Task: estimate the r2SCAN with HSE06 band edges result for a vacant Zn site (Va_Zn) in zinc diarsenide [P43212] (under the most favorable growth conditions for the defect) (remark: further charges may be stable).
Answer: defect formation energy at mid-gap 1.43 eV

Task: estimate the r2SCAN with HSE06 band edges result for a substitutional O impurity at the S site (O_S) in P2S8Zn3 [P-4n2] (most favourable growth environment for this defect, position 8i, (x, y, z) = (0.03, 0.24, 0.37)) (remark: further charges may be stable).
Answer: defect formation energy at mid-gap 0.39 eV

Q: What does r2SCAN with HSE06 band edges give for a vacant Ga site (Va_Ga) in strontium lanthanum gallate [I4mm] (under the most favorable growth conditions for the defect)?
A: The defect formation energy at mid-gap is 1.83 eV.

Q: What does r2SCAN with HSE06 band edges give for a substitutional Ga impurity at the Ti site (Ga_Ti) in O6Se2Ti [P21/c] (under the most favorable growth conditions for the defect)?
A: The defect formation energy at mid-gap is 0.26 eV.

Q: What does r2SCAN with HSE06 band edges give for F on O's site in TiSn2O4 [P42/mbc] (site 8h at 0.1 0.62 0, in the growth that favours it most)?
A: The defect formation energy at mid-gap is 0.17 eV.

Q: What does r2SCAN+rVV10 with HSE06 band edges give for As on S's site in Cs3AsS4 [Pnma] (site 8d at 0.17 0.59 0.96, in the growth that favours it most)?
A: The defect formation energy at mid-gap is 1.39 eV.

Q: What does r2SCAN with HSE06 band edges give for the Mg self-interstitial (Mg_i) in α-anhydrous magnesium sulfate (under the most favorable growth conditions for the defect) (remark: further charges may be stable)?
A: The defect formation energy at mid-gap is 3.16 eV.

Q: What does r2SCAN+rVV10 with HSE06 band edges give for a substitutional P impurity at the S site (P_S) in rock salt strontium monosulfide [Fm-3m] (under the most favorable growth conditions for the defect)?
A: The defect formation energy at mid-gap is 1.06 eV.

Task: estimate the r2SCAN+rVV10 with HSE06 band edges result for a substitutional Si impurity at the Sb site (Si_Sb) in Ag3SbSe4 [Pmn21] (under the most favorable growth conditions for the defect).
Answer: defect formation energy at mid-gap 0.31 eV

Task: estimate the r2SCAN+rVV10 with HSE06 band edges result for a substitutional C impurity at the O site (C_O) in palladium(II) iodate [Pbca] (8c site at fractional coordinates (0.12, 0.68, 0.61), chemical potentials from the compound's predicted decomposition products) (remark: further charges may be stable).
Answer: defect formation energy at mid-gap 6.10 eV

Task: estimate the r2SCAN with HSE06 band edges result for a vacant Ca site (Va_Ca) in titanite-type AlCaFO4Si (under the most favorable growth conditions for the defect).
Answer: defect formation energy at mid-gap 0.30 eV

Q: What does r2SCAN+rVV10 with HSE06 band edges give for a substitutional In impurity at the Cd site (In_Cd) in Ag2CdSe3SiTe [Cm] (under the most favorable growth conditions for the defect) (remark: further charges may be stable)?
A: The defect formation energy at mid-gap is 0.44 eV.